DFT results

monoclinic Mg2IrGe2 [C2/m, monoclinic]; r²SCAN; interband part of Im ε(ω) at a photon energy of 3 eV: 13; interband part of Im ε(ω) at a photon energy of 5 eV: 7.5
hexagonal Fe3Ge2 [P-6m2, hexagonal]; r²SCAN; interband part of Im ε(ω) at a photon energy of 0.5 eV: 34; interband part of Im ε(ω) at a photon energy of 0.75 eV: 26; interband part of Im ε(ω) at a photon energy of 1 eV: 30; interband part of Im ε(ω) at a photon energy of 1.25 eV: 26; interband part of Im ε(ω) at a photon energy of 1.5 eV: 24; interband part of Im ε(ω) at a photon energy of 2 eV: 23